Calculated properties

Compound & Symmetry & Case & Functional & Remark & Result \\
\hline
NaLi$_3$H$_4$Se$_4$ & P2 & - & PBEsol & - & static ε$_r$ 5.8 \\
Sc$_4$Zr$_5$(1 1 0) surface & I4/mmm & 6.7 Å film & HSE06 & - & electron work function 3.12 eV \\
AgCuAl$_2$S$_4$ & I$\bar{4}$2m & substitutional Ge impurity at the Al site, 1 in 8 & HSE06 & doubtful & calculated maximum bandgap in the neighbourhood of the Fermi energy 0.463 eV; net spin magnetic moment per cell 0.500 μB; maximum spin magnetic moment on a single atom 0.096 μB \\
TaMoIr$_4$Co$_2$ & Pm & - & r²SCAN & - & average volume per atom 13.7 A^3/atom \\
Ca$_4$Sn$_2$N & I4$_1$/amd & substitutional P impurity at the N site, 1 in 4 & mBEEF & doubtful: it includes the strain energy of another functional's geometry & substitution energy E$_{sub}$ 0.58 eV \\
RuIr$_7$ & Fm$\bar{3}$m & neutral vacancy on the Ir sublattice (next to 12 Ir), 32-atom cell, Ir-rich & r²SCAN & - & defect formation enthalpy ΔH$_f$ 1.79 eV \\
TaMoS$_4$ & R3m & substitutional Bi impurity at the Ta site, 1 in 4 & LDA & doubtful: it includes the strain energy of another functional's geometry & substitution energy E$_{sub}$ 5.80 eV \\
Ta5Co & Cmmm & (010) surface, 19.9 Å film & EAM (force field) & - & γ$_{surf}$ 2.11 J/m² \\
Al$_2$B$_4$N$_5$P & R3 & sheet, 1 layer & HSE12s & doubtful & IP 6.18 eV \\
K2ZrF6 & C2/c & (110) surface, 11.3 Å film & PET-MAD-S 1.6 (machine-learned potential) & - & γ$_{surf}$ 0.39 J/m² \\
ScTa$_2$Ru(0 1 0) surface & Immm & 9.0 Å film & LDA & - & near-Fermi-level density of states (DOS, window half-width ≈ 0.2 eV) 0.894 states/eV per atom \\
Na$_4$H$_4$Cl$_5$F$_3$ & Cm & - & LDA & doubtful & hole eff. mass (directional harmonic avg.) 2.157 mₑ \\
Sr$_2$AgGa(0 1 0) surface & Amm2 & 9.1 Å film & MS0 & doubtful: it includes the strain energy of another functional's geometry & γ$_{surf}$ 0.61 J/m² \\
TcBr3 & Pmmn & - & HSE06 & doubtful: the run may have ended in a false, metastable or unconverged electronic or spin state & near-Fermi-level density of states (DOS, window half-width ≈ 0.4 eV) 0.422 states/eV per atom \\
Li$_2$PbF$_6$(11$\bar{2}$0) surface & P$\bar{3}$1m & 7.6 Å film & HSE06 & - & calculated smallest direct gap 2.102 eV \\
Ti$_6$MoCu & I4/mmm & neutral vacancy on the Mo sublattice, 32-atom cell, from the pure elements & r²SCAN & - & defect formation enthalpy ΔH$_f$ 1.23 eV \\